Relaxed structures from a DFT study of the etch step *AlF2 + *N + HF(g) + H2O(g) → *AlF2-F + *N-H + H2O(g) (HF splitting its H-F bond over AlF2 and N, with H2O as the proton's relay) on AlN(0001), with three F for every four top Al atoms

They can include metastable forms, forms that only their symmetry keeps from distorting, and reference structures, such as a clean host or a free molecule. Many lattices were held, and may come from another functional. Learned potentials proposed many of the starting structures, and made any amorphous part.

A slab (48 Al, 10 F, 12 H, 48 N and 1 O atoms), relaxed in r2SCAN+rVV10 with the first 57 atoms held:
119
Lattice="10.7517 0 0 -5.3759 9.3113 0 0 0 27.5" pbc="T T F"
H 1.787 0.009 6
H -0.885 1.552 6
H 1.787 3.095 6
H 7.163 3.113 6
H 4.49 4.656 6
H 1.787 6.216 6
H 7.163 6.198 6
H -0.885 7.759 6
H 1.787 9.302 6
N 7.169 0.002 7.022
N 4.48 1.552 7.022
N 9.854 1.552 7.023
N 1.793 3.105 7.023
N 7.169 3.102 7.022
N -0.896 4.656 7.022
N 4.478 4.656 7.023
N -3.583 6.209 7.022
N 1.793 6.206 7.023
N -0.898 7.759 7.023
N 4.48 7.759 7.022
N -3.583 9.309 7.023
Al 3.621 0.064 7.586
Al 0.896 1.552 7.617
Al 6.198 1.552 7.586
Al 3.621 3.04 7.586
Al -1.755 3.167 7.586
Al 0.823 4.656 7.586
Al 6.272 4.656 7.617
Al -1.755 6.144 7.586
Al 3.621 6.271 7.586
Al 0.896 7.759 7.617
Al 6.198 7.759 7.586
Al 3.621 9.248 7.586
N 3.584 0 9.481
N 8.96 0 9.481
N 0.896 1.552 9.481
N 6.272 1.552 9.481
N -1.792 3.104 9.481
N 3.584 3.104 9.481
N 0.896 4.656 9.481
N 6.272 4.656 9.481
N -1.792 6.207 9.481
N 3.584 6.207 9.481
N -4.48 7.759 9.481
N 0.896 7.759 9.481
Al 1.792 0 10.069
Al 7.168 0 10.069
Al -0.896 1.552 10.069
Al 4.48 1.552 10.069
Al 1.792 3.104 10.069
Al 7.168 3.104 10.069
Al -0.896 4.656 10.069
Al 4.48 4.656 10.069
Al -3.584 6.207 10.069
Al 1.792 6.207 10.069
Al -0.896 7.759 10.069
Al 4.48 7.759 10.069
N 4.501 1.553 11.949
N 1.812 3.078 11.913
N -0.903 4.659 11.943
N 1.787 6.224 11.937
N -0.9 7.751 11.945
N -3.585 9.305 11.936
N 7.164 0.001 11.962
N 9.85 1.56 11.953
N 7.178 3.109 11.975
N 4.473 4.67 11.96
N 7.161 6.204 11.956
N 4.47 7.755 11.967
Al 3.592 0.003 12.544
Al 0.897 1.547 12.535
Al 0.913 4.636 12.463
Al 8.956 0.005 12.578
Al 6.283 1.556 12.608
Al -1.776 3.116 12.607
Al 3.597 3.099 12.562
Al 6.263 4.654 12.585
Al -1.799 6.207 12.571
Al 3.557 6.21 12.598
Al 0.881 7.767 12.576
Al 6.267 7.762 12.556
N 0.953 4.585 14.279
N 3.586 0.008 14.402
N 0.909 1.538 14.388
N 3.604 3.096 14.432
N -4.486 7.773 14.446
N 8.967 0.01 14.462
N 6.3 1.561 14.516
N -1.721 3.154 14.531
N 6.25 4.668 14.461
N -1.816 6.194 14.477
N 3.493 6.226 14.526
N 0.849 7.761 14.455
Al 1.813 0.022 14.974
Al 1.811 3.08 14.981
Al -0.754 4.738 15.005
Al 1.63 6.158 15.007
Al 7.142 6.205 15.023
Al 4.457 7.768 15.043
Al 4.481 1.55 15.068
Al -0.852 1.551 15.073
Al 7.197 3.14 15.118
Al 4.448 4.647 15.092
Al -0.937 7.776 15.102
Al 1.798 9.288 15.098
F 0.257 5.751 16.269
F 1.605 3.176 16.637
F -0.602 1.328 16.723
F 4.232 1.45 16.727
F 4.418 4.732 16.747
F -1.321 7.893 16.72
F 1.925 8.974 16.726
O 1.841 0.253 16.811
F 7.33 3.323 16.761
F 6.8 6.403 16.761
F 4.829 7.58 16.765
H 5.821 6.957 16.912
H 2.722 0.551 17.148
H 1.128 0.848 17.141

A slab (48 Al, 10 F, 12 H, 48 N and 1 O atoms), relaxed in r2SCAN+rVV10 with the first 57 atoms held:
119
Lattice="10.7517 0 0 -5.3759 9.3113 0 0 0 27.5" pbc="T T F"
H 1.787 0.009 6
H -0.885 1.552 6
H 1.787 3.095 6
H 7.163 3.113 6
H 4.49 4.656 6
H 1.787 6.216 6
H 7.163 6.198 6
H -0.885 7.759 6
H 1.787 9.302 6
N 7.169 0.002 7.022
N 4.48 1.552 7.022
N 9.854 1.552 7.023
N 1.793 3.105 7.023
N 7.169 3.102 7.022
N -0.896 4.656 7.022
N 4.478 4.656 7.023
N -3.583 6.209 7.022
N 1.793 6.206 7.023
N -0.898 7.759 7.023
N 4.48 7.759 7.022
N -3.583 9.309 7.023
Al 3.621 0.064 7.586
Al 0.896 1.552 7.617
Al 6.198 1.552 7.586
Al 3.621 3.04 7.586
Al -1.755 3.167 7.586
Al 0.823 4.656 7.586
Al 6.272 4.656 7.617
Al -1.755 6.144 7.586
Al 3.621 6.271 7.586
Al 0.896 7.759 7.617
Al 6.198 7.759 7.586
Al 3.621 9.248 7.586
N 3.584 0 9.481
N 8.96 0 9.481
N 0.896 1.552 9.481
N 6.272 1.552 9.481
N -1.792 3.104 9.481
N 3.584 3.104 9.481
N 0.896 4.656 9.481
N 6.272 4.656 9.481
N -1.792 6.207 9.481
N 3.584 6.207 9.481
N -4.48 7.759 9.481
N 0.896 7.759 9.481
Al 1.792 0 10.069
Al 7.168 0 10.069
Al -0.896 1.552 10.069
Al 4.48 1.552 10.069
Al 1.792 3.104 10.069
Al 7.168 3.104 10.069
Al -0.896 4.656 10.069
Al 4.48 4.656 10.069
Al -3.584 6.207 10.069
Al 1.792 6.207 10.069
Al -0.896 7.759 10.069
Al 4.48 7.759 10.069
N 1.806 3.103 11.931
N -0.932 4.647 11.915
N 4.489 4.662 11.949
N 1.801 6.216 11.938
N 7.153 6.213 11.944
N 1.792 0.013 11.964
N -0.883 1.55 11.957
N 4.482 1.55 11.954
N 7.159 3.093 11.956
N -0.879 7.757 11.957
N 4.478 7.766 11.959
N 1.786 9.298 11.975
Al 0.868 4.658 12.45
Al -1.803 6.205 12.529
Al 3.593 -0.001 12.564
Al 8.959 0.006 12.593
Al 6.267 1.543 12.601
Al 0.906 1.579 12.581
Al 3.6 3.111 12.562
Al 8.952 3.091 12.573
Al 6.276 4.651 12.575
Al 3.592 6.21 12.577
Al 0.908 7.738 12.61
Al 6.266 7.768 12.567
N 0.804 4.654 14.261
N 3.608 3.127 14.443
N 6.295 4.662 14.447
N -1.819 6.205 14.392
N -1.781 9.291 14.45
N 8.962 0.019 14.476
N 6.247 1.53 14.493
N 0.952 1.633 14.484
N 8.956 3.082 14.451
N 3.588 6.21 14.466
N 0.91 7.668 14.542
N -4.473 7.784 14.46
Al 1.801 0.034 14.998
Al 1.823 3.275 14.962
Al -0.921 4.652 14.981
Al 1.806 6.032 15.008
Al 7.163 6.209 14.997
Al -0.908 7.719 15.016
Al -0.878 1.568 15.099
Al 4.456 1.558 15.081
Al 7.169 3.092 15.098
Al 4.512 4.668 15.117
Al 4.471 7.773 15.091
Al 1.794 9.289 15.127
F 2.146 4.624 16.257
F -0.678 4.84 16.622
F -0.546 1.467 16.75
F 4.025 1.492 16.724
F 7.272 3.098 16.745
F -3.245 6.394 16.748
F -1.294 7.609 16.733
F 4.616 7.796 16.744
F 4.764 4.71 16.751
F 1.693 9.17 16.777
O 1.803 0.144 16.85
H -2.292 6.915 16.896
H 0.959 0.495 17.222
H 2.588 0.643 17.187

A slab (48 Al, 10 F, 12 H, 48 N and 1 O atoms), relaxed in r2SCAN+rVV10 with the first 57 atoms held:
119
Lattice="10.7517 0 0 -5.3759 9.3113 0 0 0 27.5" pbc="T T F"
H 1.787 0.009 6
H -0.885 1.552 6
H 1.787 3.095 6
H 7.163 3.113 6
H 4.49 4.656 6
H 1.787 6.216 6
H 7.163 6.198 6
H -0.885 7.759 6
H 1.787 9.302 6
N 7.169 0.002 7.022
N 4.48 1.552 7.022
N 9.854 1.552 7.023
N 1.793 3.105 7.023
N 7.169 3.102 7.022
N -0.896 4.656 7.022
N 4.478 4.656 7.023
N -3.583 6.209 7.022
N 1.793 6.206 7.023
N -0.898 7.759 7.023
N 4.48 7.759 7.022
N -3.583 9.309 7.023
Al 3.621 0.064 7.586
Al 0.896 1.552 7.617
Al 6.198 1.552 7.586
Al 3.621 3.04 7.586
Al -1.755 3.167 7.586
Al 0.823 4.656 7.586
Al 6.272 4.656 7.617
Al -1.755 6.144 7.586
Al 3.621 6.271 7.586
Al 0.896 7.759 7.617
Al 6.198 7.759 7.586
Al 3.621 9.248 7.586
N 3.584 0 9.481
N 8.96 0 9.481
N 0.896 1.552 9.481
N 6.272 1.552 9.481
N -1.792 3.104 9.481
N 3.584 3.104 9.481
N 0.896 4.656 9.481
N 6.272 4.656 9.481
N -1.792 6.207 9.481
N 3.584 6.207 9.481
N -4.48 7.759 9.481
N 0.896 7.759 9.481
Al 1.792 0 10.069
Al 7.168 0 10.069
Al -0.896 1.552 10.069
Al 4.48 1.552 10.069
Al 1.792 3.104 10.069
Al 7.168 3.104 10.069
Al -0.896 4.656 10.069
Al 4.48 4.656 10.069
Al -3.584 6.207 10.069
Al 1.792 6.207 10.069
Al -0.896 7.759 10.069
Al 4.48 7.759 10.069
N 1.806 3.1 11.932
N -0.929 4.646 11.914
N 4.486 4.668 11.949
N 1.801 6.214 11.94
N 7.155 6.21 11.94
N 1.791 0.012 11.964
N -0.88 1.552 11.96
N 4.48 1.552 11.956
N 7.156 3.09 11.955
N -0.879 7.758 11.954
N 4.477 7.769 11.957
N 1.786 9.299 11.976
Al 0.87 4.653 12.455
Al -1.801 6.203 12.524
Al 8.96 0.009 12.593
Al 6.262 1.541 12.606
Al 0.909 1.577 12.591
Al 3.6 3.116 12.564
Al 8.949 3.093 12.57
Al 6.274 4.65 12.571
Al 3.592 6.217 12.58
Al 0.908 7.738 12.607
Al 6.267 7.765 12.56
Al -1.783 9.31 12.561
N 0.809 4.645 14.266
N 3.612 3.145 14.444
N 8.946 3.089 14.443
N 6.292 4.659 14.439
N -1.815 6.202 14.382
N -4.47 7.773 14.446
N -1.781 9.284 14.445
N 8.963 0.023 14.477
N 6.235 1.523 14.505
N 0.96 1.626 14.505
N 3.588 6.232 14.478
N 0.909 7.666 14.537
Al 1.807 0.022 15.002
Al 1.829 3.27 14.985
Al -0.921 4.65 14.979
Al 1.802 6.032 15.008
Al 7.168 6.2 14.987
Al -0.908 7.715 15.005
Al -0.883 1.582 15.104
Al 4.433 1.56 15.088
Al 7.162 3.09 15.093
Al 4.517 4.684 15.116
Al 4.484 7.789 15.085
Al 1.793 9.286 15.125
F 2.154 4.635 16.265
F -0.678 4.858 16.618
F 3.863 1.52 16.685
F 7.205 3.112 16.743
F 4.777 4.859 16.743
F -3.224 6.367 16.733
F -1.273 7.577 16.73
F 4.752 7.942 16.745
F -0.656 1.588 16.754
F 1.723 9.122 16.774
O -3.695 9.18 16.841
H -2.249 6.899 16.876
H -4.586 8.912 17.182
H 2.154 0.49 17.419

A slab (48 Al, 10 F, 12 H, 48 N and 1 O atoms), relaxed in r2SCAN+rVV10 with the first 57 atoms held:
119
Lattice="10.7517 0 0 -5.3759 9.3113 0 0 0 27.5" pbc="T T F"
H 1.787 0.009 6
H -0.885 1.552 6
H 1.787 3.095 6
H 7.163 3.113 6
H 4.49 4.656 6
H 1.787 6.216 6
H 7.163 6.198 6
H -0.885 7.759 6
H 1.787 9.302 6
N 7.169 0.002 7.022
N 4.48 1.552 7.022
N 9.854 1.552 7.023
N 1.793 3.105 7.023
N 7.169 3.102 7.022
N -0.896 4.656 7.022
N 4.478 4.656 7.023
N -3.583 6.209 7.022
N 1.793 6.206 7.023
N -0.898 7.759 7.023
N 4.48 7.759 7.022
N -3.583 9.309 7.023
Al 3.621 0.064 7.586
Al 0.896 1.552 7.617
Al 6.198 1.552 7.586
Al 3.621 3.04 7.586
Al -1.755 3.167 7.586
Al 0.823 4.656 7.586
Al 6.272 4.656 7.617
Al -1.755 6.144 7.586
Al 3.621 6.271 7.586
Al 0.896 7.759 7.617
Al 6.198 7.759 7.586
Al 3.621 9.248 7.586
N 3.584 0 9.481
N 8.96 0 9.481
N 0.896 1.552 9.481
N 6.272 1.552 9.481
N -1.792 3.104 9.481
N 3.584 3.104 9.481
N 0.896 4.656 9.481
N 6.272 4.656 9.481
N -1.792 6.207 9.481
N 3.584 6.207 9.481
N -4.48 7.759 9.481
N 0.896 7.759 9.481
Al 1.792 0 10.069
Al 7.168 0 10.069
Al -0.896 1.552 10.069
Al 4.48 1.552 10.069
Al 1.792 3.104 10.069
Al 7.168 3.104 10.069
Al -0.896 4.656 10.069
Al 4.48 4.656 10.069
Al -3.584 6.207 10.069
Al 1.792 6.207 10.069
Al -0.896 7.759 10.069
Al 4.48 7.759 10.069
N 4.494 1.545 11.95
N 1.777 3.088 11.941
N 7.167 3.099 11.932
N -0.908 4.64 11.944
N 4.458 4.648 11.914
N -3.563 6.227 11.917
N -0.883 7.766 11.939
N 1.785 0.004 11.964
N 7.172 0.019 11.97
N 9.852 1.555 11.974
N 1.794 6.217 11.985
N 4.488 7.75 11.971
Al 6.271 4.667 12.436
Al 3.576 3.083 12.533
Al 0.873 4.632 12.53
Al -1.771 6.209 12.547
Al 3.587 0.002 12.574
Al 0.887 1.546 12.602
Al 6.274 1.579 12.629
Al 8.933 3.104 12.614
Al 3.612 6.192 12.564
Al -4.463 7.75 12.59
Al 0.89 7.798 12.565
Al 3.59 9.308 12.6
N 6.227 4.732 14.223
N 3.558 3.078 14.387
N 0.876 4.648 14.408
N -1.745 6.209 14.408
N -1.783 9.3 14.436
N 0.889 1.556 14.507
N 6.276 1.621 14.544
N 8.888 3.114 14.518
N 3.594 6.139 14.503
N -4.437 7.709 14.495
N 0.913 7.786 14.464
N 3.608 9.283 14.485
Al 1.775 6.198 14.753
Al -3.52 6.103 14.949
Al 1.804 3.126 15.029
Al 4.546 4.539 14.954
Al 7.186 0.043 15.124
Al 4.452 1.555 15.122
Al 9.821 1.561 15.088
Al 7.045 3.316 15.136
Al -0.92 4.657 15.13
Al 4.511 7.725 15.115
Al -0.9 7.762 15.077
Al -3.556 9.291 15.075
F 5.388 3.695 16.297
F 7.593 4.89 16.267
F 4.086 1.429 16.741
F 2.004 3.393 16.699
F -0.543 4.542 16.747
F -0.946 7.61 16.725
F 7.204 0.005 16.779
F 9.82 1.569 16.786
F 4.552 7.478 16.761
F -3.659 9.187 16.765
H 1.479 0.901 17.885
H 0.147 1.724 17.913
H 1.532 2.486 17.874
O 1.067 1.714 18.318

A slab (48 Al, 10 F, 10 H and 48 N atoms), relaxed in r2SCAN+rVV10 with the first 57 atoms held:
116
Lattice="10.7517 0 0 -5.3759 9.3113 0 0 0 27.5" pbc="T T F"
H 1.787 0.009 6
H -0.885 1.552 6
H 1.787 3.095 6
H 7.163 3.113 6
H 4.49 4.656 6
H 1.787 6.216 6
H 7.163 6.198 6
H -0.885 7.759 6
H 1.787 9.302 6
N 7.169 0.002 7.022
N 4.48 1.552 7.022
N 9.854 1.552 7.023
N 1.793 3.105 7.023
N 7.169 3.102 7.022
N -0.896 4.656 7.022
N 4.478 4.656 7.023
N -3.583 6.209 7.022
N 1.793 6.206 7.023
N -0.898 7.759 7.023
N 4.48 7.759 7.022
N -3.583 9.309 7.023
Al 3.621 0.064 7.586
Al 0.896 1.552 7.617
Al 6.198 1.552 7.586
Al 3.621 3.04 7.586
Al -1.755 3.167 7.586
Al 0.823 4.656 7.586
Al 6.272 4.656 7.617
Al -1.755 6.144 7.586
Al 3.621 6.271 7.586
Al 0.896 7.759 7.617
Al 6.198 7.759 7.586
Al 3.621 9.248 7.586
N 3.584 0 9.481
N 8.96 0 9.481
N 0.896 1.552 9.481
N 6.272 1.552 9.481
N -1.792 3.104 9.481
N 3.584 3.104 9.481
N 0.896 4.656 9.481
N 6.272 4.656 9.481
N -1.792 6.207 9.481
N 3.584 6.207 9.481
N -4.48 7.759 9.481
N 0.896 7.759 9.481
Al 1.792 0 10.069
Al 7.168 0 10.069
Al -0.896 1.552 10.069
Al 4.48 1.552 10.069
Al 1.792 3.104 10.069
Al 7.168 3.104 10.069
Al -0.896 4.656 10.069
Al 4.48 4.656 10.069
Al -3.584 6.207 10.069
Al 1.792 6.207 10.069
Al -0.896 7.759 10.069
Al 4.48 7.759 10.069
N -0.869 1.523 11.939
N 1.813 3.122 11.941
N -0.896 4.623 11.903
N 1.762 6.234 11.936
N 7.148 6.197 11.909
N 4.458 7.782 11.925
N -3.553 9.294 11.917
N 7.154 0.031 12.032
N 4.472 1.55 12.042
N 7.169 3.117 11.994
N 4.475 4.652 11.95
N -0.882 7.745 11.953
Al 0.946 1.542 12.486
Al -1.751 3.075 12.548
Al 0.875 4.668 12.523
Al -1.803 6.164 12.479
Al 3.563 6.219 12.503
Al 6.26 7.754 12.475
Al 8.967 0.008 12.621
Al 6.249 4.685 12.597
Al 0.888 7.769 12.639
Al -1.789 9.269 12.597
Al 6.259 1.599 12.687
Al 3.581 3.131 12.661
N 1.062 1.518 14.31
N -1.852 6.046 14.286
N 3.515 6.296 14.321
N 6.233 7.737 14.304
N -1.647 3.005 14.411
N 0.832 4.682 14.375
N 6.242 4.741 14.489
N -1.895 8.983 14.515
N 9.009 0.019 14.569
N 3.522 3.273 14.58
N 0.872 7.769 14.58
N 6.327 1.732 14.673
H 3.985 0.392 15.016
Al 1.675 3.148 14.972
Al 7.374 3.321 15.007
Al 1.8 6.135 15.026
Al -3.557 6.291 14.991
Al 4.52 7.698 14.981
Al -3.715 9.213 15.031
Al -0.651 1.531 15.058
Al -0.923 4.641 15.126
Al -0.94 7.416 15.112
Al 7.175 0.05 15.173
Al 4.427 4.937 15.268
Al 4.764 2.314 15.568
F 0.424 0.162 16.33
F 0.313 2.91 16.275
F 8.21 4.245 16.347
F -0.406 6.09 16.33
F 4.964 6.499 16.327
F 2.491 5.318 16.438
F -2.916 7.209 16.365
F 5.032 3.747 16.608
F 4.118 1.211 16.654
F 7.256 0.02 16.844

A slab (48 Al, 10 F, 12 H, 48 N and 1 O atoms), relaxed in r2SCAN+rVV10 with the first 57 atoms held:
119
Lattice="10.7517 0 0 -5.3759 9.3113 0 0 0 25" pbc="T T F"
H 1.787 0.009 6
H -0.885 1.552 6
H 1.787 3.095 6
H 7.163 3.113 6
H 4.49 4.656 6
H 1.787 6.216 6
H 7.163 6.198 6
H -0.885 7.759 6
H 1.787 9.302 6
N 7.169 0.002 7.022
N 4.48 1.552 7.022
N 9.854 1.552 7.023
N 1.793 3.105 7.023
N 7.169 3.102 7.022
N -0.896 4.656 7.022
N 4.478 4.656 7.023
N -3.583 6.209 7.022
N 1.793 6.206 7.023
N -0.898 7.759 7.023
N 4.48 7.759 7.022
N -3.583 9.309 7.023
Al 3.621 0.064 7.586
Al 0.896 1.552 7.617
Al 6.198 1.552 7.586
Al 3.621 3.04 7.586
Al -1.755 3.167 7.586
Al 0.823 4.656 7.586
Al 6.272 4.656 7.617
Al -1.755 6.144 7.586
Al 3.621 6.271 7.586
Al 0.896 7.759 7.617
Al 6.198 7.759 7.586
Al 3.621 9.248 7.586
N 3.584 0 9.481
N 8.96 0 9.481
N 0.896 1.552 9.481
N 6.272 1.552 9.481
N -1.792 3.104 9.481
N 3.584 3.104 9.481
N 0.896 4.656 9.481
N 6.272 4.656 9.481
N -1.792 6.207 9.481
N 3.584 6.207 9.481
N -4.48 7.759 9.481
N 0.896 7.759 9.481
Al 1.792 0 10.069
Al 7.168 0 10.069
Al -0.896 1.552 10.069
Al 4.48 1.552 10.069
Al 1.792 3.104 10.069
Al 7.168 3.104 10.069
Al -0.896 4.656 10.069
Al 4.48 4.656 10.069
Al -3.584 6.207 10.069
Al 1.792 6.207 10.069
Al -0.896 7.759 10.069
Al 4.48 7.759 10.069
N 4.482 1.54 11.935
N 1.808 3.085 11.887
N -0.918 4.648 11.945
N 4.483 4.697 11.93
N -3.586 6.221 11.935
N -0.871 7.748 11.944
N -3.576 9.298 11.929
N -0.882 1.576 11.992
N 7.153 3.085 11.964
N 1.8 6.19 11.958
N 4.45 7.787 12.009
N 1.79 9.303 12.002
Al 0.94 1.556 12.512
Al 3.595 3.121 12.471
Al 0.895 4.607 12.493
Al 6.275 4.664 12.527
Al -1.779 9.292 12.54
Al 6.245 1.54 12.618
Al 8.936 3.118 12.639
Al -1.793 6.213 12.551
Al 3.571 6.213 12.631
Al 0.905 7.719 12.613
Al 6.263 7.767 12.556
Al 8.954 0.06 12.656
N 3.626 3.153 14.282
N 0.885 4.471 14.307
N 1.165 1.534 14.376
N 6.251 4.718 14.364
N -1.807 6.224 14.427
N 6.251 7.781 14.439
N -1.768 9.265 14.409
N 6.165 1.503 14.543
N 8.818 3.228 14.537
N 0.902 7.62 14.51
N 8.907 0.114 14.606
N 3.558 6.216 14.61
H 0.206 1.534 14.685
Al 4.321 1.583 15.007
Al 4.507 4.592 15.022
Al -0.834 4.714 14.978
Al 7.159 6.206 14.995
Al -3.503 9.257 15.042
Al 1.958 3.115 15.115
Al -0.894 7.722 15.105
Al 4.461 7.821 15.06
Al 1.683 9.206 15.119
Al 6.91 3.16 15.179
Al 1.676 5.95 15.153
Al 9.117 1.754 15.631
F 3.064 1.827 16.308
F 5.317 3.556 16.325
F 2.422 4.491 16.311
F 0.057 5.62 16.316
O -0.256 2.143 16.621
F 7.711 2.338 16.613
F 7.093 6.059 16.667
F -1.058 8.088 16.728
F 4.811 7.981 16.794
F -3.908 9.042 16.784
F 1.882 9.046 16.779
H -4.847 8.48 16.911
H -0.228 2.04 17.576

A slab (48 Al, 10 F, 12 H, 48 N and 1 O atoms), relaxed in r2SCAN+rVV10 with the first 57 atoms held:
119
Lattice="10.7517 0 0 -5.3759 9.3113 0 0 0 25" pbc="T T F"
H 1.787 0.009 6
H -0.885 1.552 6
H 1.787 3.095 6
H 7.163 3.113 6
H 4.49 4.656 6
H 1.787 6.216 6
H 7.163 6.198 6
H -0.885 7.759 6
H 1.787 9.302 6
N 7.169 0.002 7.022
N 4.48 1.552 7.022
N 9.854 1.552 7.023
N 1.793 3.105 7.023
N 7.169 3.102 7.022
N -0.896 4.656 7.022
N 4.478 4.656 7.023
N -3.583 6.209 7.022
N 1.793 6.206 7.023
N -0.898 7.759 7.023
N 4.48 7.759 7.022
N -3.583 9.309 7.023
Al 3.621 0.064 7.586
Al 0.896 1.552 7.617
Al 6.198 1.552 7.586
Al 3.621 3.04 7.586
Al -1.755 3.167 7.586
Al 0.823 4.656 7.586
Al 6.272 4.656 7.617
Al -1.755 6.144 7.586
Al 3.621 6.271 7.586
Al 0.896 7.759 7.617
Al 6.198 7.759 7.586
Al 3.621 9.248 7.586
N 3.584 0 9.481
N 8.96 0 9.481
N 0.896 1.552 9.481
N 6.272 1.552 9.481
N -1.792 3.104 9.481
N 3.584 3.104 9.481
N 0.896 4.656 9.481
N 6.272 4.656 9.481
N -1.792 6.207 9.481
N 3.584 6.207 9.481
N -4.48 7.759 9.481
N 0.896 7.759 9.481
Al 1.792 0 10.069
Al 7.168 0 10.069
Al -0.896 1.552 10.069
Al 4.48 1.552 10.069
Al 1.792 3.104 10.069
Al 7.168 3.104 10.069
Al -0.896 4.656 10.069
Al 4.48 4.656 10.069
Al -3.584 6.207 10.069
Al 1.792 6.207 10.069
Al -0.896 7.759 10.069
Al 4.48 7.759 10.069
N 4.489 1.568 11.941
N 1.789 3.073 11.905
N 7.151 3.095 11.941
N -0.915 4.645 11.907
N 4.447 4.677 11.94
N 7.15 6.22 11.927
N -0.856 7.749 11.918
N -3.569 9.281 11.929
N 7.175 0.006 12.024
N -0.874 1.568 12.003
N 1.8 6.206 11.959
N 4.474 7.786 12.053
Al 3.558 3.108 12.532
Al 0.882 4.621 12.47
Al 6.251 4.658 12.501
Al -1.792 6.208 12.471
Al -1.765 9.299 12.501
Al 0.953 1.522 12.552
Al 6.257 1.571 12.639
Al 8.931 3.128 12.592
Al 3.57 6.211 12.637
Al 0.906 7.737 12.62
Al -4.453 7.765 12.636
Al 8.965 0.06 12.677
N 0.828 4.538 14.276
N 6.177 4.706 14.317
N -1.804 6.211 14.301
N -1.664 9.265 14.318
N 1.183 1.406 14.431
N 3.485 3.108 14.387
N 8.802 3.274 14.453
N 0.898 7.659 14.54
N 6.204 1.585 14.571
N 3.543 6.201 14.619
N -4.421 7.744 14.576
N 8.96 0.13 14.676
H 0.262 1.041 14.676
Al 4.35 1.565 14.983
Al 4.464 4.551 15.008
Al -0.883 4.744 14.953
Al 7.22 6.101 14.959
Al -0.948 7.69 14.991
Al 1.7 3.124 15.133
Al 1.667 5.973 15.129
Al 4.495 7.782 15.084
Al 1.687 9.28 15.155
Al 6.978 3.264 15.257
Al -3.268 9.201 15.303
Al 9.296 1.873 15.504
F 2.245 4.497 16.348
F -0.082 5.763 16.285
F 3.25 1.351 16.388
O -0.018 2.658 16.361
F 5.303 3.609 16.361
F 7.606 5.103 16.384
F -2.117 7.916 16.36
F 7.94 2.286 16.604
F 4.71 7.85 16.843
F 1.585 9.064 16.819
F -4.248 9.282 16.907
H 5.697 8.59 16.992
H -0.033 2.837 17.309

A slab (48 Al, 10 F, 12 H, 48 N and 1 O atoms), relaxed in r2SCAN+rVV10 with the first 57 atoms held:
119
Lattice="10.7517 0 0 -5.3759 9.3113 0 0 0 25" pbc="T T F"
H 1.787 0.009 6
H -0.885 1.552 6
H 1.787 3.095 6
H 7.163 3.113 6
H 4.49 4.656 6
H 1.787 6.216 6
H 7.163 6.198 6
H -0.885 7.759 6
H 1.787 9.302 6
N 7.169 0.002 7.022
N 4.48 1.552 7.022
N 9.854 1.552 7.023
N 1.793 3.105 7.023
N 7.169 3.102 7.022
N -0.896 4.656 7.022
N 4.478 4.656 7.023
N -3.583 6.209 7.022
N 1.793 6.206 7.023
N -0.898 7.759 7.023
N 4.48 7.759 7.022
N -3.583 9.309 7.023
Al 3.621 0.064 7.586
Al 0.896 1.552 7.617
Al 6.198 1.552 7.586
Al 3.621 3.04 7.586
Al -1.755 3.167 7.586
Al 0.823 4.656 7.586
Al 6.272 4.656 7.617
Al -1.755 6.144 7.586
Al 3.621 6.271 7.586
Al 0.896 7.759 7.617
Al 6.198 7.759 7.586
Al 3.621 9.248 7.586
N 3.584 0 9.481
N 8.96 0 9.481
N 0.896 1.552 9.481
N 6.272 1.552 9.481
N -1.792 3.104 9.481
N 3.584 3.104 9.481
N 0.896 4.656 9.481
N 6.272 4.656 9.481
N -1.792 6.207 9.481
N 3.584 6.207 9.481
N -4.48 7.759 9.481
N 0.896 7.759 9.481
Al 1.792 0 10.069
Al 7.168 0 10.069
Al -0.896 1.552 10.069
Al 4.48 1.552 10.069
Al 1.792 3.104 10.069
Al 7.168 3.104 10.069
Al -0.896 4.656 10.069
Al 4.48 4.656 10.069
Al -3.584 6.207 10.069
Al 1.792 6.207 10.069
Al -0.896 7.759 10.069
Al 4.48 7.759 10.069
N 4.503 1.552 11.932
N 1.804 3.076 11.912
N -0.92 4.63 11.92
N 4.464 4.684 11.924
N 7.151 6.232 11.917
N -0.877 7.757 11.924
N -0.875 1.559 12.018
N 7.174 3.1 11.956
N 1.791 6.207 11.95
N 4.466 7.777 12.023
N -3.584 9.3 11.951
N 1.787 9.307 12.007
Al 3.597 0 12.525
Al 3.604 3.106 12.485
Al 0.882 4.626 12.453
Al 6.267 4.67 12.495
Al -1.802 6.203 12.464
Al 0.942 1.54 12.582
Al 6.273 1.573 12.635
Al 8.946 3.105 12.649
Al 3.566 6.211 12.626
Al 0.887 7.733 12.6
Al -4.478 7.764 12.63
Al 8.952 0.031 12.666
N 3.626 3.114 14.323
N 0.845 4.545 14.265
N 6.214 4.751 14.302
N -1.81 6.19 14.289
N -1.73 9.303 14.364
N 1.188 1.536 14.509
N 0.827 7.637 14.522
N 8.87 0.042 14.606
N 6.255 1.588 14.55
N 8.885 3.202 14.571
N 3.513 6.181 14.574
N -4.465 7.75 14.555
H 0.214 1.476 14.788
Al -0.872 4.749 14.947
Al 4.429 1.566 15.022
Al 1.921 3.221 14.962
Al 4.504 4.601 14.99
Al -3.526 6.146 14.99
Al -1.012 7.7 14.986
Al 1.655 5.997 15.116
Al 1.629 9.218 15.098
Al 4.457 7.762 15.161
Al 6.958 3.353 15.331
Al -3.392 9.189 15.261
Al 8.985 1.657 15.565
F 2.284 4.385 16.313
F -0.037 5.695 16.29
F -2.166 7.784 16.337
F 5.336 3.73 16.362
F 7.624 5.049 16.362
F 3.753 1.502 16.575
F 7.732 2.345 16.666
F 1.334 0.162 16.845
F 4.459 7.679 16.832
F 1.65 9.098 16.773
H 0.229 0.89 16.992
O -0.621 1.518 16.982
H 9.694 1.471 17.844
